DFT results

compound; space group; system; method; remark; ionization potential [eV]; experiment
ordered Ga0.2Al0.8As(100) slab; I-4; thickness t = 18.0 Å; LDA; -; 5.1; -
chalcopyrite CuInS2; I-42d; (110) surface, 7.8 Å film; HSE06; -; 5.8; CuInS2 (I-42d): ionisation energy 5.05 eV
Bi2O2S (bismuth oxysulphide); I4/mmm; (101) slab, thickness t = 11.1 Å; HSE06@PBE; -; 5.4; -
Sr2HfSnO6(100) slab; I4/m; thickness t = 8.5 Å; PBEsol; -; 6.0; -
RbLuSe2(11-20) slab; R-3m; thickness t = 8.3 Å; PBE+D3(BJ); doubtful: the cell isn't fully relaxed; 4.4; -
HfO2; P42/nmc; (100) surface, 3.6 Å film; LDA; -; 6.4; -
ordered ZrNCl0.75I0.25; -; sheet; HSE06@PBE; doubtful; 7.2; -
cubic dimagnesium germanide(111) slab; -; thickness t = 14.8 Å; PBE; -; 3.3; -